Calculated properties

We ran r2SCAN on an In atom (bonded to 5 O at 2.05 to 2.17 Å) in amorphous In-Ga-Zn-O (In:Ga:Zn = 2:1:1) (no defects, quench #2) (remark: such values missed their lab check, which had only other elements; a learned potential made the glass; the sign means little, as η is near 1) and found that its ¹¹⁵In NMR quadrupolar coupling parameter C_Q is -171 MHz and its quadrupole asymmetry parameter η is 1.
When an In atom (bonded to 5 O; 3.61 Å from the defect) at an O vacancy holding one H (charge -1; as H on metal; the missing O was bonded to 2 Ga and 2 Zn; nearest metals Zn at 1.3 Å, Zn at 1.6 Å, Ga at 2.3 Å, In at 2.8 Å and Ga at 3.2 Å) in amorphous InGaZnO₄ quenched at 3 K/ps is calculated with LAK on r2SCAN geometries (remark: such values missed their lab check, which had only other elements; a learned potential made the glass; it may ionize in a larger cell; metals trap two of the electrons, and in HSE06 such forms are almost never as stable as charge +1), the ¹¹⁵In NMR quadrupolar coupling parameter C_Q is 214 MHz.
When an In atom (bonded to 6 O; 2.60 Å from the defect) at interstitial H (charge -1; as a hydroxyl; nearest metals Zn at 2.2 Å, Zn at 2.4 Å, Zn at 2.4 Å, In at 2.6 Å and Zn at 2.7 Å) in amorphous In-Zn-O with In:Zn = 1:3 is calculated with LAK on r2SCAN geometries (remark: such values missed their lab check, which had only other elements; a learned potential made the glass; it may ionize in a larger cell; metals trap two of the electrons, and in HSE06 such forms are almost never as stable as charge +1; includes a lasting rearrangement of the glass; the sign means little, as η is near 1), the ¹¹⁵In NMR quadrupolar coupling parameter C_Q is 209 MHz.
When an In atom (bonded to 5 O at 2.11 to 2.18 Å) in amorphous In-Ga-O with In:Ga = 3:1 (no defects, quench #2) is calculated with LAK on r2SCAN geometries (remark: such values missed their lab check, which had only other elements; a learned potential made the glass; the sign means little, as η is near 1), the ¹¹⁵In NMR quadrupolar coupling parameter C_Q is -182 MHz.
We ran LAK on r2SCAN geometries on an In atom (bonded to 6 O at 2.15 to 2.22 Å) in amorphous In-Ga-Zn-O (In:Ga:Zn = 10:1:1) (no defects, quench #1) (remark: such values missed their lab check, which had only other elements; a learned potential made the glass) and found that its ¹¹⁵In NMR quadrupolar coupling parameter C_Q is -33 MHz.
We ran r2SCAN on an In atom (bonded to 6 O at 2.07 to 2.31 Å) in amorphous In-Zn-O with In:Zn = 5:1 (no defects, quench #1) (remark: such values missed their lab check, which had only other elements; a learned potential made the glass) and found that its ¹¹⁵In NMR quadrupolar coupling parameter C_Q is 97 MHz and its quadrupole asymmetry parameter η is 0.82.
We ran LAK on r2SCAN geometries on an In atom (bonded to 6 O; 3.84 Å from the defect) at an O vacancy holding one H (charge +1; as H on metal; the missing O was bonded to 2 In, 1 Ga and 1 Zn; nearest metals Ga at 2.0 Å, Zn at 2.2 Å, In at 2.4 Å, In at 2.6 Å and In at 2.8 Å) in amorphous In-Ga-Zn oxide (In:Ga:Zn = 4:1:1) (remark: such values missed their lab check, which had only other elements; a learned potential made the glass) and found that its ¹¹⁵In NMR quadrupolar coupling parameter C_Q is 335 MHz.
When an In atom (bonded to 5 O; to 6 O without the defect; 2.39 Å from the defect) at an O vacancy (charge +2; the missing O was bonded to 1 In and 2 Ga; nearest metals Ga at 2.1 Å, In at 2.4 Å, Ga at 2.5 Å, Ga at 3.2 Å and Ga at 3.4 Å) in amorphous In-Ga-Zn-O (In:Ga:Zn = 1:2:1) is calculated with HSE06 on r2SCAN geometries (remark: such values missed their lab check, which had only other elements; a learned potential made the glass), the ¹¹⁵In NMR quadrupolar coupling parameter C_Q is 141 MHz.
We ran r2SCAN on an In atom (bonded to 6 O; 2.60 Å from the defect) at interstitial H (charge +1; as a hydroxyl; nearest metals In at 2.6 Å, In at 2.6 Å, In at 2.8 Å, In at 2.9 Å and In at 3.1 Å) in amorphous In-Ga-Zn-O (In:Ga:Zn = 3:1:1) (remark: such values missed their lab check, which had only other elements; a learned potential made the glass) and found that its ¹¹⁵In NMR quadrupolar coupling parameter C_Q is 142 MHz and its quadrupole asymmetry parameter η is 0.71.
We ran HSE06 on r2SCAN geometries on an In atom (with a share of the trapped electrons; neighbours O at 2.22, 2.25, 2.28 and 2.35 Å; nearest metal In at 3.03 Å; 1.52 Å from the defect) at an O vacancy (charge 0; the missing O was bonded to 2 In and 1 Ga; nearest metals In at 1.5 Å, In at 1.6 Å, Ga at 2.9 Å, Ga at 3.1 Å and In at 3.4 Å) in amorphous In-Ga-Zn-O (In:Ga:Zn = 3:1:2) (remark: such values missed their lab check, which had only other elements; a learned potential made the glass; it may ionize in a larger cell; includes a lasting rearrangement of the glass) and found that its ¹¹⁵In NMR quadrupolar coupling parameter C_Q is -231 MHz and its quadrupole asymmetry parameter η is 0.53.
When an In atom (bonded to 4 O; to 5 O without the defect; 2.59 Å from the defect) at interstitial H (charge -1; as a hydroxyl; nearest metals Zn at 2.5 Å, Zn at 2.5 Å, Zn at 2.6 Å, In at 2.6 Å and In at 2.6 Å) in amorphous In-Zn oxide (In:Zn = 1:1) is calculated with LAK on r2SCAN geometries (remark: such values missed their lab check, which had only other elements; a learned potential made the glass; metals trap two of the electrons, and in HSE06 such forms are almost never as stable as charge +1; the sign means little, as η is near 1), the ¹¹⁵In NMR quadrupolar coupling parameter C_Q is -130 MHz.
When an In atom (with a share of the trapped electrons; neighbours O at 2.15, 2.19, 2.20, 2.20 and 2.50 Å; nearest metal In at 2.78 Å; 3.6 Å from the defect) at interstitial H (charge -1; as a hydroxyl; nearest metals Ga at 2.5 Å, In at 2.7 Å, Ga at 2.8 Å, In at 3.1 Å and Ga at 3.3 Å) in amorphous In-Ga oxide (In:Ga = 1:1) is calculated with HSE06 on r2SCAN geometries (remark: such values missed their lab check, which had only other elements; a learned potential made the glass; it may ionize in a larger cell; metals trap two of the electrons, and in HSE06 such forms are almost never as stable as charge +1; includes a lasting rearrangement of the glass), the ¹¹⁵In NMR quadrupolar coupling parameter C_Q is 235 MHz and the quadrupole asymmetry parameter η is 0.77.
We ran r2SCAN on an In atom (bonded to 6 O; 3.29 Å from the defect) at interstitial H (charge -1; as a hydroxyl; nearest metals In at 2.6 Å, In at 2.7 Å, In at 3.0 Å, In at 3.2 Å and In at 3.2 Å) in amorphous In2O3 (remark: such values missed their lab check, which had only other elements; a learned potential made the glass; it may ionize in a larger cell; metals trap two of the electrons, and in HSE06 such forms are almost never as stable as charge +1; includes a lasting rearrangement of the glass) and found that its ¹¹⁵In NMR quadrupolar coupling parameter C_Q is 262 MHz and its quadrupole asymmetry parameter η is 0.86.
When an In atom (neighbours O at 2.08, 2.13, 2.18, 2.26, 2.28 and 2.44 Å; nearest metal In at 3.17 Å; 1.74 Å from the defect) at an O vacancy (charge +2; the missing O was bonded to 4 In; nearest metals In at 1.7 Å, In at 2.1 Å, In at 2.3 Å, In at 2.5 Å and Zn at 3.2 Å) in amorphous In-Ga-Zn-O (In:Ga:Zn = 5:1:6) is calculated with HSE06 on r2SCAN geometries (remark: such values missed their lab check, which had only other elements; a learned potential made the glass; includes a lasting rearrangement of the glass; the sign means little, as η is near 1), the ¹¹⁵In NMR quadrupolar coupling parameter C_Q is -262 MHz and the quadrupole asymmetry parameter η is 0.95.
When an In atom (bonded to 6 O; 3.67 Å from the defect) at interstitial H (charge -1; as H on metal; nearest metals Zn at 1.6 Å, In at 2.1 Å, In at 2.9 Å, In at 3.0 Å and In at 3.1 Å) in amorphous In-Ga-Zn-O (In:Ga:Zn = 4:2:3) is calculated with r2SCAN (remark: such values missed their lab check, which had only other elements; a learned potential made the glass; usually not the lowest form at this charge), the ¹¹⁵In NMR quadrupolar coupling parameter C_Q is -174 MHz and the quadrupole asymmetry parameter η is 0.21.
When an In atom (bonded to 5 O at 2.10 to 2.28 Å) in amorphous In-Zn oxide (In:Zn = 2:1) (defect-free, quenched sample 2) is calculated with HSE06 on r2SCAN geometries (remark: such values missed their lab check, which had only other elements; a learned potential made the glass), the ¹¹⁵In NMR quadrupolar coupling parameter C_Q is 321 MHz.
We ran LAK on r2SCAN geometries on an In atom (bonded to 6 O; 3.24 Å from the defect) at interstitial H (charge +1; as a hydroxyl; nearest metals Ga at 2.4 Å, Ga at 2.5 Å, Ga at 2.5 Å, Ga at 2.7 Å and In at 3.2 Å) in amorphous In-Ga-Zn oxide (In:Ga:Zn = 1:3:2) (remark: such values missed their lab check, which had only other elements; a learned potential made the glass) and found that its ¹¹⁵In NMR quadrupolar coupling parameter C_Q is -296 MHz.
We ran LAK on r2SCAN geometries on an In atom (bonded to 5 O; 3.56 Å from the defect) at interstitial H (charge -1; as a hydroxyl; nearest metals Zn at 2.3 Å, Zn at 2.6 Å, Zn at 2.6 Å, Zn at 2.6 Å and Zn at 2.7 Å) in amorphous In-Zn-O with In:Zn = 1:2 (remark: such values missed their lab check, which had only other elements; a learned potential made the glass; it may ionize in a larger cell; metals trap two of the electrons, and in HSE06 such forms are almost never as stable as charge +1; the sign means little, as η is near 1) and found that its ¹¹⁵In NMR quadrupolar coupling parameter C_Q is 153 MHz.
We ran HSE06 on r2SCAN geometries on an In atom (bonded to 6 O; 2.61 Å from the defect) at interstitial H (charge +1; as a hydroxyl; nearest metals In at 2.6 Å, Zn at 2.6 Å, In at 2.6 Å, In at 2.6 Å and In at 2.7 Å) in amorphous In-Ga-Zn-O (In:Ga:Zn = 5:1:3) (remark: such values missed their lab check, which had only other elements; a learned potential made the glass) and found that its ¹¹⁵In NMR quadrupolar coupling parameter C_Q is -210 MHz.
When an In atom (bonded to 6 O at 2.10 to 2.25 Å) in amorphous In-Ga-O with In:Ga = 2:1 (no defects, quench #2) is calculated with r2SCAN with semicore states (remark: such values missed their lab check, which had only other elements; a learned potential made the glass), the ¹¹⁵In NMR quadrupolar coupling parameter C_Q is 160 MHz.
We ran HSE06 on r2SCAN geometries on an In atom (bonded to 6 O; to 5 O without the defect; 3.06 Å from the defect) at interstitial H (charge +1; as a hydroxyl; nearest metals Ga at 2.3 Å, Zn at 2.6 Å, Ga at 2.9 Å, In at 3.1 Å and Ga at 3.2 Å) in amorphous In-Ga-Zn-O (In:Ga:Zn = 2:2:1) (remark: such values missed their lab check, which had only other elements; a learned potential made the glass; includes a lasting rearrangement of the glass) and found that its ¹¹⁵In NMR quadrupolar coupling parameter C_Q is 321 MHz.